Computed values

Within r²SCAN, wurtzite-structure Al₀.₇₅Sc₀.₂₅N containing 4.17 at.% zinc and 4.17 at.% hafnium relative to total cations (stress-free, one quasi-random Al32Sc12Hf2Zn2N48 cell) is found to have a longitudinal wave velocity along the c axis at constant electric displacement of 8.51 km s⁻¹.